At the PBE0-D3(BJ)//ωB97X-D3(BJ) level, the reactant-side complex (gas-phase protolysis, WOCl4 + HCOOH → WO(HCOO)Cl3 + HCl) (spin multiplicity 1) (remark: not checked against measurements) shows a ΔH_298 with respect to the isolated reactants of -65.3 kJ mol⁻¹.
At the r²SCAN + T-matrix and Boltzmann transport level, Gd_C in β-SiC (charge state +3, off-center Gd, free-carrier scattering neglected, defect concentration 1×10²⁰ cm⁻³) (remark: this method missed its lab check on dopants that give free carriers; the defect's scattering is probably a little low; may not be converged in the phonon mesh) shows a phonon thermal conductivity at 200 K of 148 W/m·K, a phonon thermal conductivity at 400 K of 107 W/m·K and a phonon thermal conductivity at 600 K of 85.8 W/m·K.
At the transition-state theory on optB88-vdW//r²SCAN+rVV10 level, bis(cyclopentadienyl)dimethylhafnium adsorbed on a full inhibitor layer of acetic acid (bound by AcOH → C2H3O2* + ½ H2; 7.4 per nm²) on bare tungsten(110) (supercell area 1.48 nm², p_gas = 10 Pa) (remark: not checked against measurements; with estimated vibrations) shows a log10 θeq of the intact molecule at 250 °C, neglecting reactions of -8.7.
At the r²SCAN+rVV10 level, tetragonal (P42/nmc) ZrO2 with Al on 6.25% of the cation sites and W on 3.12% of the cation sites (stress-free, one quasi-random Zr29Al2WO64 cell) (remark: the tetragonal cell is distorted, and is tetragonal only on average) shows a mean Bader charge on Al atoms of 2.59 e, a mean Bader charge on Zr atoms of 2.69 e, a mean Bader charge on W atoms of 3.15 e and a mean Bader charge on O atoms of -1.35 e.
At the transition-state theory on rev-vdW-DF2//r²SCAN+rVV10 level, the reaction O-[C3H9Si]* + TaCl5 → O-TaCl4* + [C3H9Si]Cl at a full inhibitor layer of (dimethylamino)trimethylsilane (bound by SiMe3(NMe2) + H* → SiC3H9* + C2H7N; 0.7 per nm²) on methylated a-SiO2 representing SiOCH, with surface densities of 2.8 nm⁻² for Si-CH3 and 1.4 nm⁻² for OH (supercell area 1.45 nm², p_gas = 10 Pa) (remark: not checked against measurements; one patch of a glass that a learned potential made; the slab may have a lower form; with estimated vibrations) shows a log10 of the site-normalized net reaction rate in s⁻¹ at 250 °C, with competing channels neglected of -13.1, a log10 of the site-normalized net reaction rate in s⁻¹ at 400 °C, with competing channels neglected of -10.4 and a log10 of the site-normalized net reaction rate in s⁻¹ at 550 °C, with competing channels neglected of -8.6.
According to DFT-LDA, (Zn, Ge)-codoped w-AlN with Zn on 4.17% and Ge on 4.17% of cation sites (zero stress, single Al44Zn2Ge2N48 SQS, monodomain state) (remark: not checked against measurements) has an e33 of 1.56 C/m2, an e31 of -0.64 C/m2, an e15 of -0.37 C/m2 and an e31,f piezoelectric coefficient of a substrate-clamped film of -1.11 C/m2.
At the transition-state theory on HSE06-D3(BJ)//r²SCAN+rVV10 level, the reaction OH* + CF3C2H4SH → C3H4F3S* + H2O on a-HfO2 with a surface OH coverage of 6.7 per nm² (supercell area 1.19 nm², p_gas = 10 Pa) (remark: r2SCAN+rVV10 missed its lab check on sticking probabilities; one patch of a glass that a learned potential made; with estimated vibrations) shows a log k (base 10, k in s⁻¹) for the surface reaction from the adsorbed state at 250 °C of 12.8.
According to r²SCAN ΔSCF, the F_O-F_i complex in m-ZrO2 (charge 0, on the O site with 3 Zr at 2.05 to 2.16 Å, atom: Zr with 6 O at 2.05 to 2.33 Å and 2 F at 2.31 to 2.44 Å, 2.3 Å from the defect) (remark: such values missed their lab check, which had only other elements) has a Zr 3d core-level binding energy shift from the defect-free crystal of 0.53 eV, an initial-state contribution to the Zr 3d core-level shift relative to the perfect crystal of 0.55 eV and a ΔEB(Zr 3d) due to final-state effects (vs. the pristine host) of -0.02 eV.
At the ωB97M-V//ωB97X-D3(BJ) level, gaseous GeCl2(NCMe) (name: (acetonitrile)dichlorogermanium) shows a positive-ion energy change on relaxing from the neutral's geometry of -0.82 eV.
According to r²SCAN+rVV10, a 6-atom tantalum nucleus on the surface of monolayer WS2 (most stable three-dimensional or standing geometry) (remark: the program warned about an electronic state) has a shortest Ta-Ta distance in the cluster of 2.59 Å, a nearest-neighbor distance to a surface S atom of 2.42 Å, an overall charge state of the cluster from Bader charge analysis of 2.25 e, a total Hirshfeld spin moment of the cluster of 1.5 μ_B and an E_adh, frozen free-cluster reference (positive = bound) of 6.55 eV.
At the r²SCAN+rVV10 level, Ca-substituted m-phase Hf0.5Zr0.5O2 (P21/c) with a Ca cation fraction of 3.12% and a compensating O-vacancy fraction of 1.56% (polar-phase (111) in-plane lattice, ε∥ = +2%, this phase in its lowest-energy epitaxial orientation, single quasirandom Zr16Hf15CaO63 supercell) (remark: not checked against measurements) shows an energy referenced to the polar Pca21 film of -7.1 meV per formula unit.
According to rev-vdW-DF2, C2 adsorbed on Ru(0001) precovered with 3.9 O per nm² (1.02 nm² cell) has a q_Bader(ads) of -0.93 e, a ΔΦ_ads of 0.27 eV and an upper end of the adsorbate's harmonic vibrational spectrum of 1262 1/cm.
At the ωB97X-D3(BJ) level, the transition state of the gas-phase ligand exchange Pt(acac)2 + Al(CH3)3 → Pt(acac)(CH3) + Al(acac)(CH3)2 (singlet path; acac: acetylacetonate) shows a length of the developing aluminum–oxygen bond of 2.38 Å and a Mayer bond order of the incipient Al···O bond of 0.32.
At the ωB97X-D3(BJ) level, gaseous GaMe2(dmae) (name: (2-dimethylaminoethoxo)dimethylgallium) shows a centre-to-ligand Ga–C distance of 1.976 Å, a d(Ga–O) of 1.864 Å, a d(Ga–N) of 2.140 Å, a θ(C–Ga–C) of 122 deg, a θ_min(C–Ga–N) of 105 deg and a maximum C–Ga–N valence angle of 107 deg.
According to PW6B95-D3(BJ)//ωB97X-D3(BJ), the reactant complex of the gas-phase reaction Hf(CH3O)3Cp + cyclo[OSiH2OSiH2OSiH2] → Hf(OSiH2OSiH2OSiH2OCH3)(CH3O)2Cp (singlet; second reactant: a molecular model of a siloxane ring of three Si; surface modeled: silica) (remark: not checked against measurements) has a ΔH_298 with respect to the isolated reactants of -61.3 kJ mol⁻¹.
At the PBEsol on rescaled r²SCAN geometries level, interstitial C paired with interstitial O in cubic Cu [No. 225] (108 atoms in the defect-free supercell) (remark: not checked against measurements) shows a maximum binding energy among the configurations examined (attraction positive) of 0.100 eV.
At the PBE0-D3(BJ)//ωB97X-D3(BJ) level, the gas-phase dissociative electron attachment e⁻ + Et2S → CH3CH2S + C2H5⁻ (parent molecule: diethyl sulfide) (remark: not checked against measurements) shows a 0 K thermochemical threshold energy of 3.34 eV.
According to r²SCAN+rVV10, a short-circuited CoSi2(001)/Hf0.5Zr0.5O2(001)/CoSi2(001) capacitor with a ferroelectric Pca2_1 film and Si-terminated electrodes (ordered alloy slab spanning 6 cation planes, fluorite-phase CoSi2 constrained to the film's in-plane lattice, one domain, abrupt interfaces, polarization defined against cubic fluorite) (remark: this method missed its lab check; the electrode is strained by up to 5.1%; the film is so thin that its interfaces distort its middle; includes any change in the interface's bonding) has an electron barrier change ΔΦn upon polarization switching (away from the electrode minus toward it) of 0.09 eV, a ΔφBn on switching P from pointing toward the electrode to pointing away from it, scaled to the thick-film limit of 0.09 eV and an eff. screening length of 0.007 Å.
At the LAK + Boltzmann transport with a constant mean free path level, Nb7As4 [C2/m] (r2SCAN structure, axes b < c < a) (remark: the same calculation in r2SCAN missed its lab check) shows an effective carrier density derived from the magnitude of the averaged Hall coefficient at 295 K of 7.28 ×10²² cm⁻³ and a Hall mobility at 295 K normalized to a 1 nm mean free path of 0.385 cm² V⁻¹ s⁻¹.
According to HSE06-D3(BJ)//r²SCAN+rVV10, the reaction SiH4(g) → SiH3* + H* (dissociative adsorption; SiH3 goes to the Ge atom and H to the Si atom) at neighbouring atoms of two dimers in one row (bare Si and bare Ge) on clean silicon (001) surface with a 2×1 reconstruction (A = 2.36 nm² per surface cell) (remark: not checked against measurements) has an E_ads of the unreacted molecule (negative = bound) of -0.54 eV.
At the r²SCAN-D4//ωB97X-D3(BJ) level, gaseous Ru(CO) (name: carbonylruthenium) (remark: not checked against measurements) shows an IE_v of 7.87 eV, an IE_ad of 7.80 eV, a vertical EA of 1.11 eV, an EA_adiab of 1.20 eV and a VDE of the anion of 1.22 eV.
According to PBEsol + Boltzmann transport with a constant mean free path, LaPdSb2 [P4/nmm] (r2SCAN structure) (remark: not checked against measurements; without dispersion, so weakly bound layers or chains may lie too far apart) has an orbital magnetoresistance with the field perpendicular to the current (three-axis average, field × mean free path = 100 T nm) of 3.5 %, an orbital magnetoresistance with the field perpendicular to the current (three-axis average, field × mean free path = 1000 T nm) of 77 %, an orbital Δρ∥/ρ0 averaged over three axes at Bℓ = 100 T·nm of 1.5 % and an orbital Δρ∥/ρ0 averaged over three axes at Bℓ = 1000 T·nm of 21 %.
According to r²SCAN, a Ga atom (bonded to 4 O; 3.79 Å from the defect) at an O vacancy holding one H (charge +1; as H on metal; the missing O was bonded to 1 In and 2 Ga; nearest metals Ga at 1.8 Å, In at 2.2 Å, Ga at 2.3 Å, Ga at 3.4 Å and Ga at 3.7 Å) in indium gallium oxide (amorphous, 1 In per 5 Ga) (remark: such values missed their lab check; a learned potential made the glass) has a nuclear quadrupole coupling constant C_Q of ⁷¹Ga of -21.8 MHz and an EFG asymmetry parameter η of 0.76.
According to PBE0-D3(BJ)//ωB97X-D3(BJ), the gas-phase dissociative electron attachment e⁻ + SnMe3(SiMe3) → SnMe3 + SiMe3⁻ (remark: not checked against measurements) has a 0 K thermochemical threshold energy of 2.15 eV.